crystal & space group & theory & result \\
\hline
Sc$_3$Se$_2$P$_2$ & C2/m & N12 & enthalpy of formation -1.24 eV per atom \\
Ba$_3$NP & P6$_3$/mmc & HISS & theoretical minimum direct band gap 1.824 eV; hole effective mass (harmonic mean over directions) 0.332 mₑ \\
Mg3ZnAl3Ge2 & P-62m & WC & electronic DOS in a window of about ±0.2 eV centered on the Fermi energy 0.269 states/eV per atom \\
half-Heusler YbPtSb & - & rMS-RPBEl & electronic DOS in a window of about ±0.4 eV centered on the Fermi energy 0.654 states/eV per atom \\